DFT results

We ran HISS on a neutral H interstitial in Sc2Pt9Zn (space group P4/mmm) (24-atom cell) and found that its electronic density of states near the Fermi level (within about 0.4 eV) is 0.467 states/eV per atom.
We ran GGA-PBEsol on a neutral Ni-on-Pt antisite (next to 3 In, 4 La, 1 Ni and 3 Pt) in La2Pt3NiIn2 (space group P3m1) (32-atom cell) and found that its electronic density of states near the Fermi level (within about 0.4 eV) is 0.532 states/eV per atom.
When the hexagonal Co3Hf2Ge (10-10) surface (space group P6_3/mmc, No. 194) (12.9 Å slab) is calculated with GGA-PBEsol, the electronic density of states near the Fermi level (within about 0.2 eV) is 0.938 states/eV per atom.
When the (010) surface of Mg5Rh6Si (space group Cmmm) (12.9 Å film) is calculated with GGA-PBEsol (remark: doubtful), the electronic density of states near the Fermi level (within about 0.2 eV) is 0.597 states/eV per atom.
We ran HSE on an Y-on-La substitution (YLa) (4-fold site) in tetragonal La3O4At (space group P4/mmm, No. 123) (1 out of 12) and found that its computed largest energy gap near the Fermi level is 3.698 eV and its computed E_gap (HOMO-LUMO) is 3.698 eV.
We ran TASK on neutral antisite Al on the Ni sublattice (AlNi) (next to 3 Al and 9 Ni) in trigonal nickel monoaluminide (NiAl) (space group P-3m1, No. 164) (54-site supercell) (remark: doubtful) and found that its net spin magnetic moment per cell is 9.188 μB.
When an As-on-P substitution (AsP) (4-fold site) in tetragonal Cu4Sr2GeP3 (space group P-4m2, No. 115) (1 out of 12) is calculated with HSE, the electronic density of states near the Fermi level (within about 0.4 eV) is 0.238 states/eV per atom.
When monoclinic Ni6Co2FeMn (space group P2_1/m, No. 11) is calculated with HSE (remark: doubtful: it includes the strain energy of another functional's geometry), the formation energy from the elements is -0.2 eV atom⁻¹.
When the neutral In vacancy (VIn) (site 1 of 5) in trigonal Ga3In5Se4S4 (space group P3m1, No. 156) (48-site supercell) is calculated with rVV10, the average outward movement of the atoms coordinating the defect site is -0.472 angstrom and the maximum atomic displacement in the host lattice is 1.794 angstrom.
When CsMgAgS2 (space group Cmme) is calculated with HSE, the cell volume per atom is 28 Å³ per atom.
When the neutral Ag vacancy (VAg) (site 4 of 7) in orthorhombic Sn3Ag12Au (space group Amm2, No. 38) (32-site supercell) is calculated with r²SCAN, the average outward movement of the atoms coordinating the defect site is -0.040 angstrom and the maximum atomic displacement in the host lattice is 0.107 angstrom.
When the tetragonal PdPt2Ti2 (100) surface (space group P4/mbm, No. 127) (7.3 Å slab) is calculated with EAM (force field), the surface energy σ is 1.5 J/m^2.
We ran LAK on monoclinic SrP3 (space group C2/m, No. 12) and found that its formation energy from the elements is -0.8 eV atom⁻¹.
We ran HISS on the orthorhombic In2PAs (010) surface (space group Pmn2_1, No. 31) (17.0 Å slab) and found that its electron affinity is 3.9 eV.
We ran LDA on tetragonal In3MgBa (space group I-4m2, No. 119) and found that its electronic density of states near the Fermi level (within about 0.4 eV) is 0.349 states/eV per atom.
We ran HSE on Ag5Cu (space group Amm2) and found that its electronic density of states near the Fermi level (within about 0.2 eV) is 0.248 states/eV per atom.
When monoclinic IrTi2Ge2 (space group C2/m, No. 12) is calculated with PET-OMat-S (machine-learned potential) (remark: without LO-TO splitting), the highest phonon wavenumber at q = 0 (without LO–TO splitting) is 265 cm⁻¹.
We ran GGA-PBEsol on the tetragonal In3Sc2La (101) surface (space group P4/mmm, No. 123) (10.3 Å slab) and found that its surface energy σ is 1.2 J/m^2.
We ran r²SCAN+rVV10 on trigonal WNbSe2Te2 (space group P3m1, No. 156) and found that its electronic density of states near the Fermi level (within about 0.4 eV) is 0.434 states/eV per atom.
When the rhombohedral MnSc2MgO6 (11-20) surface (space group R-3, No. 148) (5.3 Å slab) is calculated with HSEsol, the ionization potential is 7.2 eV.
When the orthorhombic SrRbCl3 (001) surface (space group Pnma, No. 62) (7.6 Å slab) is calculated with r²SCAN, the ⟨dNN⟩ is 2.907 angstrom, the distance between the top and bottom atomic planes of the slab is 6.327 angstrom and the shortest interatomic distance d_min is 2.768 angstrom.
We ran LDA on the neutral Bi vacancy (VBi) in orthorhombic BiAuCs2 (space group Cmcm, No. 63) (32-site supercell) (remark: doubtful) and found that its net spin magnetic moment per cell is 0.000 μB and its highest spin magnetic moment among all atomic sites is 0.000 μB.
We ran r²SCAN on a neutral Cu vacancy (site 1 of 7) in Cu14ZnGe (space group Amm2) (48-atom cell, from the pure elements) and found that its defect formation enthalpy ΔHf is 1.2 eV.
We ran HSE on the neutral Ga vacancy (VGa) (site 3 of 4) in monoclinic AlGa4InSb6 (space group Pm, No. 6) (24-site supercell) and found that its computed largest energy gap near the Fermi level is 0.564 eV and its computed E_gap (HOMO-LUMO) is 0.000 eV.